Computed values

With r²SCAN-D4//ωB97X-D3(BJ), we obtain for an intermediate of the gas-phase ligand exchange Sc(acac)3 + AlH3 → ScH(acac)2 + AlH2(acac) (singlet, with both the old and the new bonds, off the path; acac: acetylacetonate) (remark: not checked against measurements) a relative enthalpy ΔH at 298 K (isolated reactants taken as zero) of -117.2 kJ mol⁻¹.
Calculations on the initial complex of Ga(CH3)3 with SiCl(CH3)3 on the gas-phase ligand-exchange pathway to Ga(CH3)2Cl + Si(CH3)4 (singlet) with PW6B95-D3(BJ)//ωB97X-D3(BJ) (remark: not checked against measurements) yield a relative enthalpy ΔH at 298 K (isolated reactants taken as zero) of -25.3 kJ mol⁻¹.
With PBE0-D3(BJ)//ωB97X-D3(BJ), we obtain for the product complex of the gas-phase protolysis HfH2Cl2 + H2 → HfH3Cl + HCl (singlet) (remark: not checked against measurements) a relative enthalpy ΔH at 298 K (isolated reactants taken as zero) of 176.4 kJ mol⁻¹.
With r²SCAN-D4//ωB97X-D3(BJ), we obtain for the reactant complex of the gas-phase abstraction Cu(iPr-amd) + NH2 → Cu(CH3CH(CH3)NC(CH3)NC(CH3)CH3) + NH3 (doublet; iPr-amd: N,N'-diisopropylacetamidinate) (remark: not checked against measurements) a relative enthalpy ΔH at 298 K (isolated reactants taken as zero) of -254.9 kJ mol⁻¹.
Calculations on the product complex for the gas-phase protonolysis reaction Mo(OH)F5 + H2O → Mo(OH)2F4 + HF (singlet) with ωB97M-V//ωB97X-D3(BJ) (remark: not checked against measurements) yield a relative enthalpy ΔH at 298 K (isolated reactants taken as zero) of -27.6 kJ mol⁻¹.
With ωB97M-V//ωB97X-D3(BJ), we obtain for the reactant complex of the gas-phase protolysis MoH(CH3O)Cp2 + CH3OH → Mo(CH3O)2Cp2 + H2 (singlet) (remark: not checked against measurements) a relative enthalpy ΔH at 298 K (isolated reactants taken as zero) of -48.2 kJ mol⁻¹.
With PBE0-D3(BJ)//ωB97X-D3(BJ), we obtain for the initial complex of TiH3F with BH3 on the gas-phase ligand-exchange pathway to TiH4 + BH2F (singlet) (remark: not checked against measurements) a relative enthalpy ΔH at 298 K (isolated reactants taken as zero) of -248.6 kJ mol⁻¹.
With ωB97M-V//ωB97X-D3(BJ), we obtain for the product complex of the gas-phase ligand exchange Hf(N(CH3)2)3Cp + AlH3 → HfH(N(CH3)2)2Cp + AlH2(N(CH3)2) (singlet) (remark: not checked against measurements) a relative enthalpy ΔH at 298 K (isolated reactants taken as zero) of -176.8 kJ mol⁻¹.
Calculations on the prereaction complex for gas-phase formation of Y(NH2NH)Cl2 and HCl from YCl3 and N2H4 by protonolysis (singlet) with r²SCAN-D4//ωB97X-D3(BJ) (remark: not checked against measurements) yield a relative enthalpy ΔH at 298 K (isolated reactants taken as zero) of -153.6 kJ mol⁻¹.
Calculations on the product complex of the gas-phase ligand exchange WBr5 + AlH(CH3)2 → WHBr4 + Al(CH3)2Br (doublet) with r²SCAN-D4//ωB97X-D3(BJ) (remark: not checked against measurements; strong spin-orbit coupling is left out) yield a relative enthalpy ΔH at 298 K (isolated reactants taken as zero) of -166.0 kJ mol⁻¹.